First-principles data

compound	symmetry	system	functional	remark	result	expt.
Cd2Mg3Te6Zn	P31m, No. 157	-	PBEsol+D3	-	hole effective mass mh* harmonically averaged over directions 0.278 m_e	-
Al7Cu	C2/m, No. 12	-	r2SCAN	-	length of lattice vector a 12.04 Å; unit cell dimension b 2.797 Å; unit-cell parameter c 9.240 Å	-
WMo2Si6	C222	neutral W-on-Mo antisite, 36-atom cell, from the pure elements	r²SCAN+rVV10	doubtful: it includes the strain energy of another functional's geometry	E_form 0.61 eV	-
SSeW	P3m1, No. 156	bismuth on the selenium site (Bi_{Se}) (site 3 of 3), 16.7% Bi	r2SCAN	-	computed energy gap between occupied and unoccupied states 0.000 eV	-
AgInSe2	P3m1	-	PBE+D3(BJ)	doubtful	average Fermi velocity 2.548 10⁵ m/s	-
CuSe	P4/nmm, No. 129	sheet, 3 layers	PBE	-	vacuum work function 5.49 eV	-
AlRuSc2	P4/mmm, No. 123	-	PBEsol	-	cell volume per atom 17.2 Å3/atom	-
α-quartz SiO2	P3221	B substituting for Si, 11.1% B	PW91	-	computed largest eigenvalue gap in the neighborhood of the Fermi level 5.669 eV; computed energy gap between occupied and unoccupied states 0.000 eV	undoped SiO2 (quartz, P3121): band gap = 9.0 eV (approximate)
bcc V	-	-	vdW-DF-cx	-	density of states N(E) averaged over approximately EF ± 0.4 eV 1.563 states/eV per atom	-
Al2InO8ScZn2	Pm, No. 6	-	PBE	-	mass density 4.919 g cm⁻³; average nearest-neighbour interatomic distance 1.958 Å; length of lattice vector a 5.674 Å; unit cell dimension b 3.270 Å; unit-cell parameter c 8.812 Å; lattice parameter β (conventional cell) 102.6 degrees	-
AlIn4P4Sb(100)	I-4, No. 82	18.7 Å film	PBE0@PBE	-	computed bandgap energy 2.23 eV	-
GeHfN8Si4	Pm, No. 6	-	PBEsol	-	average electron effective mass 0.91 m_e	-
Bi2Li9Sb	Immm, No. 71	-	PET-MAD-S 1.6 (machine-learned potential)	-	cell volume per atom 18.3 Å3/atom	-
zinc-blende BiGa(110)	F-43m, No. 216	11.4 Å film	PET-MAD-S 1.6 (machine-learned potential)	-	surface energy γ 0.42 J m-2	-
HfS2Se2Sn	P2/m, No. 10	sheet, 1 layer	PBE+D3(BJ)	-	average nearest-neighbour interatomic distance 2.606 Å; height difference Δz between the highest and lowest atoms 3.298 Å; length of lattice vector a 3.661 Å; unit cell dimension b 6.501 Å	-
BN	Fmm2	sheet, 4 layers	rev-vdW-DF2	-	electron affinity (EA) 2.22 eV	BN (cubic, F-43m): electron affinity = -0.3 eV
Cu3Zn	P-6m2, No. 187	neutral copper vacancy (V_{Cu}) (next to 9 Cu and 3 Zn), 36-atom cell, Zn-rich	PBE	doubtful	E_form 0.91 eV	-
B2 CoFe	-	-	PBE	-	magnetization M 2.25 μ_B/atom	saturation moment per atom = 2.35 μB (CsCl type (B2), atomically ordered)
N8TeWZn6	Pm, No. 6	-	PET-OMat-S (machine-learned potential)	-	compression modulus 133 GPa	-
BaCaLi2Zn2	Amm2	-	SCAN	-	density of states N(E) averaged over approximately EF ± 0.4 eV 0.644 states/eV per atom	-
SnSSe	C2/m	sheet, 2 layers	PBE+D3(BJ)	-	cleavage energy Ecl 0.35 J m-2	-
ordered Sr0.5Ca0.5F2(11-20)	R-3m, No. 166	7.9 Å film	HSE06@PBE	-	computed lowest direct band-gap energy E_dir 7.632 eV	-
HfTiN	Cmmm	(010) surface, 7.5 Å film	PBEsol	-	density of states N(E) averaged over approximately EF ± 0.2 eV 0.950 states/eV per atom	-
In3GaBi4	I-42m	(001) surface, 9.8 Å film	PBEsol	-	surface energy γ 0.26 J m-2	-
C2SiTi	Cm, No. 8	antimony on the silicon site (Sb_{Si}) (site 4 of 5), 10% Sb	r2SCAN	-	total spin magnetic moment of the cell 1 μ_B; highest spin moment of any atom 0.128 μ_B	-
tetragonal HfO2(100)	-	5.4 Å film	PBE	-	electron affinity (EA) 2.04 eV	HfO2 (phase not stated): electron affinity = 2.5 eV
Cu2Ni(010)	Immm, No. 71	3.5 Å film	PBEsol	-	density of states N(E) averaged over approximately EF ± 0.2 eV 1.039 states/eV per atom	-
CuS2Zn	P3m1, No. 156	-	PET-MAD-S 1.6 (machine-learned potential)	-	formation enthalpy -0.62 eV/atom	-
Be5O6Zn	P31m, No. 157	-	PBE	-	⟨ε∞⟩ 3.332; directionally averaged long-wavelength refractive index 1.825; birefringence (ne − no) 0.022	-
BiSbSeTe2	C2/m	sheet, 1 layer	rev-vdW-DF2	doubtful	hole effective mass mh* harmonically averaged over directions 0.264 m_e	-
Y2Pd2Pb	P4/mbm	(100) surface, 3.9 Å film	vdW-DF-cx	-	surface energy γ 1.55 J m-2	-
AlNi	P4/mmm, No. 123	-	MACE-MPA-0 (machine-learned potential)	doubtful: the cell and its end members may not have kept one structure	ΔE_mix vs. Fm-3m Ni and Fm-3m Al -659.3 meV per atom	-